We ran DD-PBE0 on oxygen vacancy in amorphous Sn–Zn–O (Sn:Zn = 1:2) (averaged over sites, EF = CBM, ½O₂ reference) (remark: a learned potential made the glass; not checked against measurements) and found that its defect formation energy, q = +2 is 3.99 eV. We ran B2GP-PLYP-D3(BJ)//ωB97X-D3(BJ) on the gas-phase dissociative ionization e⁻ + ScCl2(SMe) → ScCl2 + SMe⁺ (rearranged) + 2 e⁻ (remark: not checked against measurements) and found that its thermochemical onset at 0 K is 11.79 eV. When Br at the O position (Br_O) in LiNbO3-type lithium metatantalate (dopant-favourable growth limit, (Δμ_Br, Δμ_O) = (-1.73, -4.2) eV with respect to the elements) is calculated with r²SCAN with HSE06 band edges (remark: an unsure finite-size correction; not checked against measurements), the formation energy (charge +5, Fermi level at VBM) is -6.32 eV. When a substitutional S atom paired with interstitial O (S_Ge–Oᵢ) in germanium (energetically preferred configuration in each charge state) is calculated with HSE06, the trap level Et − Ev (+1/0) is 0.45 eV, the pressure coefficient of the (+1/0) charge transition level with respect to the valence band edge is -16 meV/GPa and the pressure coefficient of the (+1/0) transition level relative to the conduction band, as depth below the CBM is 67 meV/GPa. When Si-H bond breaking of SiH(GeH₃)₂-H, modeling SiGe, by HF together with H₃O⁺ in aqueous medium (reactants plus 3 explicit H2O, preformed etchant complex conc. 1 M, direct non-adduct route) is calculated with ωB97M-V/C-PCM//B3LYP-D4 (remark: this method missed its lab check), the reactant-complex free energy at 25 °C, referenced to the free reactants is 49.1 kJ mol⁻¹, the transition-state Gibbs energy with respect to the separated reactants at 25 °C (Si-F bond forming, Si-H bond breaking, 3 hydrogen transfers) is 114.0 kJ mol⁻¹ and the relative free energy of the product complex (PC) at 25 °C, with the sum of the isolated reactants set to zero is -21.3 kJ mol⁻¹. We ran LC-ωPBE-D3(BJ)/SMD//B3LYP-D4 on Ge-H cleavage, GeH₂(GeH₃)-H cluster for Ge, water assisted by NH₃, aqueous (explicit solvation by 3 extra waters, 1 molar etchant, direct channel, not via an adduct) (remark: this method missed its lab check; the change with temperature is unreliable; ωB97M-V's barriers for Ge and SiGe are far above those from measured etch rates) and found that its base-10 logarithm of the per-bond Eyring rate in s⁻¹ at 80 °C and an etchant concentration of 1 mol L⁻¹ is -10.3. We ran r²SCAN with semicore states on an In atom (bonded to 6 O at 2.08 to 2.41 Å) in amorphous In-Ga oxide (In:Ga = 2:1) (defect-free, quenched sample 8) (remark: such values missed their lab check, which had only other elements; a learned potential made the glass) and found that its ¹¹⁵In C_Q is 329 MHz. We ran PBE0-D3(BJ)/SMD//B3LYP-D4 on the aqueous cleavage of the Si-O bond of Si(OH)F2-OH by water (helped by H3PO4) (3 further explicit waters, etchant at 1 mol/L, associative path) (remark: this method missed its lab check) and found that its ΔG‡ at 25 °C (maximum rise in G from the reactants or any prior minimum) is 37.3 kJ mol⁻¹ and its base-10 logarithm of the per-bond Eyring rate in s⁻¹ at 25 °C and an etchant concentration of 1 mol L⁻¹ is 6.3. When an In atom (bonded to 5 O; 2.86 Å from the defect) at an O vacancy holding two H (charge +2; as one H on metal and a hydroxyl; the missing O was bonded to 3 In; nearest metals In at 1.9 Å, In at 2.2 Å, In at 2.7 Å, In at 3.1 Å and In at 3.3 Å) in amorphous In-Zn mixed oxide with a molar In-to-Zn ratio of 5:1 is calculated with HSE06 on r²SCAN geometries (remark: such values missed their lab check, which had only other elements; a learned potential made the glass), the ¹¹⁵In C_Q is -114 MHz. When an O atom (bonded to 1 In and 2 Ga; 2.74 Å from the defect) at an O vacancy with one H 2.4 Å away (charge -1; as H on metal; the missing O was bonded to 1 Ga and 2 Zn; the metals nearest to the vacant site are Zn at 1.5 Å, Ga at 1.6 Å, Zn at 1.6 Å, Zn at 3.5 Å and Ga at 3.6 Å) in amorphous InGaZnO₄ with a low mass density of 5.24 g cm⁻³ is calculated with LAK on r²SCAN geometries (remark: such values missed their lab check; a learned potential made the glass; metals trap two of the electrons, and in HSE06 such forms are almost never as stable as charge +1), the ¹⁷O C_Q is 5.26 MHz. We ran DD-RSH-CAM on Y at the Mg position (Y_Mg) in magnesium aluminium oxide spinel (remark: a lower state may be missing; the carriers may be the host's own; a further charge may be stable; this method missed its lab check) and found that its highest stable defect charge state is 1 e. We ran G0W0@ωB97X-D3(BJ)//ωB97X-D3(BJ) on gaseous As(tBu)Cl2 (name: (tert-butyl)dichloroarsine) and found that its binding energy of occupied level 1, counted from the highest, with levels of like energy grouped is 9.5 eV, its binding energy of occupied level 2, counted from the highest, with levels of like energy grouped is 11.3 eV, its binding energy of occupied level 3, counted from the highest, with levels of like energy grouped is 11.6 eV, its binding energy of occupied level 4, counted from the highest, with levels of like energy grouped is 12.3 eV, its binding energy of occupied level 5, counted from the highest, with levels of like energy grouped is 12.4 eV and its binding energy of occupied level 6, counted from the highest, with levels of like energy grouped is 12.4 eV. When N on Si's site with added H near the SiO₂/Si(001) interface, model 2 (distance from interface 1 into the Si: 8.3 Å) is calculated with HISS (remark: one site in one model; shallow levels aren't counted; the passivant doesn't stay bonded at the defect), the stable defect charge state q from VBM to CBM of Si is 0.00 e. We ran PBEsol on r²SCAN geometries on dissolved Ge in MoC (P-6m2) (rich limits set by the pure elements or spontaneous vacancies, ignoring other compounds) (remark: not checked against measurements) and found that its equilibrium activation energy for diffusion by the interstitial mechanism, relative to its most stable site (Mo-rich limit) is 5.14 eV and its equilibrium activation energy for diffusion by the interstitial mechanism, relative to its most stable site (C-rich limit) is 4.69 eV. When a missing B atom (v_B) in h-boron nitride (total magnetic moment 2 μB for q = -1 and 1 μB for q = -2) is calculated with HISS (remark: this method missed its lab check), the trap level Et − Ev (-1/-2) is 4.47 eV and the trap depth Ec − Et (-1/-2) is 1.79 eV. We ran optB88-vdW//rev-vdW-DF2 on CH₃CH₂OH(ads) → CH₃CHOH(ads) + H(ads) on acetylacetonate-covered Ir(111) (3.1 ligands/nm²) (1.61 nm² cell, acac: acetylacetonate) (remark: the same calculation in rev-vdW-DF2 missed its lab check on clean surfaces' barriers; the layer has a lower arrangement that the search missed; the search may have missed a lower arrangement of the layer; the clean surface's cell may differ in width) and found that its transition-state energy relative to that on the clean surface, both referenced to the gas phase is 0.60 eV.